Calculated properties

When a stack of orthorhombic Hf0.5Zr0.5O2 between TiN(111) electrodes (interface #1) is calculated with LAK (remark: one small model of the interface; the same calculation in HSE06 failed its lab check), the electron Schottky barrier height at the metal/oxide interface is 0.50 eV.
We ran r²SCAN on an O atom (bonded to 2 In and 1 Zn; 3.26 Å from the defect) at an O vacancy holding two H (charge 0; as two H on metals; the missing O was bonded to 4 In; nearest metals In at 1.9 Å, In at 2.4 Å, In at 2.6 Å, In at 3.5 Å and In at 3.6 Å) in amorphous phase of In-Ga-Zn-O with 2:1:1 cation stoichiometry (remark: such values missed their lab check; a learned potential made the glass; includes a lasting rearrangement of the glass) and found that its nuclear quadrupole coupling constant C_Q of ¹⁷O is -3.81 MHz and its quadrupolar asymmetry parameter ηQ is 0.82.
We ran HISS on two H trapped at one O vacancy in amorphous In–Ga–Zn–O with an In:Ga:Zn cation ratio of 1:4:1 (site mean, EF set to the CBM, μ values = ½E(O2) and ½E(H2)) (remark: a learned potential made the glass; not checked against measurements) and found that its formation energy in charge state +2 is 4.68 eV and its formation energy in charge state 0 is 4.26 eV.
We ran GGA-PBEsol on a cluster of 3 Ta atoms on the bare GaAs(110) surface (energetically lowest form found, including reactive binding to the surface) (remark: the same calculation in r2SCAN+rVV10 missed its lab check; may include a change of the surface itself; it reacts with the surface, and a lower structure may well be missing) and found that its Eb/n relative to isolated adatoms (positive = attractive) is 1.40 eV, its energy per metal atom referenced to the bulk phase of the metal is 1.52 eV and its mean adsorption energy per atom relative to free atoms (positive = exothermic) is 7.41 eV.
We ran r2SCAN with semicore states on an In atom (bonded to 5 O at 2.02 to 2.30 Å) in non-crystalline In-Ga oxide of metal composition In:Ga = 1:1 (pristine structure from quench run 3) (remark: such values missed their lab check, which had only other elements; a learned potential made the glass; the sign means little, as η is near 1) and found that its nuclear quadrupole interaction constant C_Q(¹¹⁵In) is 196 MHz.
We ran r2SCAN ΔSCF on r2SCAN+rVV10 geometries on a surface O atom (bonded to H and 2 Zr; level with the surface's top heavy atom; one of 3 alike) of hydroxylated monoclinic ZrO2(-111), with 4.5 bridging OH per nm² (remark: its lab check passed, but had no case like this) and found that its O 1s core-electron binding energy (CEBE) relative to vacuum after calibration to a single measured line is 535.68 eV, its O 1s chemical shift referenced to the substrate's own O 1s line is 1.02 eV, its initial-state contribution to the O 1s core-level shift relative to the substrate peak is 0.07 eV and its final-state contribution to the O 1s core-level shift relative to the substrate peak is 0.95 eV.
When gaseous In(allyl)Me2⁺ (doublet, cation of: (allyl)dimethylindium) is calculated with ωB97X-D3(BJ), the zero-point energy EZP is 3.830 eV.
When an O atom (bonded to 2 In, 1 Ga and 1 Zn; 2.53 Å from the defect) at interstitial H (charge -1; as H on metal; nearest metals Zn at 1.7 Å, In at 2.0 Å, Ga at 2.5 Å, Zn at 3.0 Å and In at 3.1 Å) in amorphous In-Ga-Zn oxide (In:Ga:Zn = 4:2:3) is calculated with r²SCAN (remark: such values missed their lab check; a learned potential made the glass; usually not the lowest form at this charge; includes a lasting rearrangement of the glass), the nuclear quadrupole coupling constant C_Q of ¹⁷O is 3.08 MHz and the quadrupolar asymmetry parameter ηQ is 0.72.
We ran r2SCAN-D4//ωB97X-D3(BJ) on the gas-phase reaction CoCp(CO)2 + Si(CH3)(OSiH3)3 → Co(CH3)(CO)2 + Si(OSiH3)3(cyclo[CHCHCHCHCH]) (second reactant: a molecular model of a methyl; surface modeled: a low-k organosilicate) (remark: not checked against measurements) and found that its ΔH_rxn at 298 K is 259.5 kJ mol⁻¹.
When P on Si's site next to interstitial H in β-Si3N4 (space group P63/m) (charge -1, spin 1/2, about C1 symmetry, nucleus: N with 2 Si at 1.74 Å and 1 P at 1.76 Å, 1.76 Å from the atom with the most spin) is calculated with HSE (remark: this charge is never the stable one), the ¹⁴N principal hyperfine coupling constant (smallest in magnitude) is -1.44 MHz, the nitrogen-14 hyperfine interaction tensor eigenvalue with the middle absolute value is -1.90 MHz, the largest-magnitude principal value of the ¹⁴N hyperfine tensor is 6.25 MHz and the core-polarization contribution to the ¹⁴N isotropic hyperfine coupling constant is -2.22 MHz.
We ran DD-RSH-CAM on Ti(Li) in trigonal LiNbO3 and found that its shortest Ti–O separation, defect charge +3 is 1.90 angstrom, its Ti off-site displacement, q = +3 is 0.10 angstrom, its shortest Ti–O separation, defect charge +2 is 2.03 angstrom, its Ti off-site displacement, q = +2 is 0.13 angstrom, its shortest Ti–O separation, defect charge +1 is 1.98 angstrom and its Ti off-site displacement, q = +1 is 0.18 angstrom.
When AlH3(NMe3) adsorbed on bare Cu(111) (coverage 1.14 per nm², reacted: split into AlC3H11N (on Cu) and H (on Cu), 1 Al-H bond opened) is calculated with rev-vdW-DF2 (remark: the same calculation in r2SCAN+rVV10 missed its lab check; other products may be lower), the E_ads for reactive adsorption from the gas phase (negative if exothermic) is -1.55 eV.